DFT-r2SCAN gives KSbTe2 (space group R3m) an electron effective mass of 0.16 electron masses.
DFT-r2SCAN predicts that TaZnAl2 (space group I-4m2) has a lowest optical phonon at the zone centre (negative if imaginary) of 135.0 cm⁻¹.
DFT-PBEsol gives Al7P2As3Sb2 (space group R3m) a volume of 23.8 Å³ per atom.
HISS gives V2MoFe (space group Fm-3m) a bulk modulus of 251 GPa.
DFT-PBEsol predicts that NiAs-type IrSn (remark: without LO-TO splitting) has a highest zone-center phonon of 176 cm⁻¹.
PET-OMAD-S+D3(BJ) (machine-learned potential) predicts that Rb4HCl2Br (space group P2/m) has a lowest optical phonon at the zone centre (negative if imaginary) of 33.35 cm⁻¹.
DFT (LDA) gives Ge3Se4O2 (space group P1) a volume of 21.9 Å³ per atom.
WC gives SrBa3S4 (space group P4/mmm) a volume of 30.8 Å³ per atom.
PET-OMat-S (machine-learned potential) gives Ca2YN2 (space group C2/m) a highest zone-centre vibration of the computed cell of 509.7 cm⁻¹.
DFT-r2SCAN gives NaLiZnSe2 (space group Cm) a volume of 20.9 Å³ per atom.
MACE-MPA-0 (machine-learned potential) predicts that HfTiAg (space group P4/nmm) has an elastic constant C44 of 67.45 GPa, a Poisson's ratio (Hill average) of 0.328, a longitudinal speed of sound in a polycrystal of 4.135 km/s, a transverse speed of sound in a polycrystal of 2.090 km/s and an elastic Debye temperature of 261.6 K.
HSEsol gives In5NP2As2 (space group R3m) a volume of 23.9 Å³ per atom.
BEEF-vdW gives Mo2RhNi (space group Pmmm) a volume of 14.1 Å³ per atom.
r2SCAN+rVV10 predicts that Sn2Se3 (space group P-3m1) has a density of states within about 0.2 eV of the Fermi level of 0.378 states/eV per atom.
DFT-PBEsol gives Ga3Al2PSb4 (space group R3m) a lowest optical phonon at the zone centre (negative if imaginary) of 33.19 cm⁻¹.
DFT-HSE06 predicts that LaSe2 (space group C2/m) (remark: without LO-TO splitting) has a highest zone-center phonon of 242 cm⁻¹.